## α-cristobalite SiO2(101) with 4.9 single silanols per nm², band of the bend of CH bonded to two C and Hf (the 3rd highest in wavenumber of 4 such; 6 modes per cell) at the reacting site after the step O-H* + Hf(MeCp)2Me(OMe) → O-Hf(MeCp)2Me* + MeOH, 1.6 nm² cell
r2SCAN+rVV10 results
remark: the product may have lower forms
portion of the band attributable to the stated motion: 78 %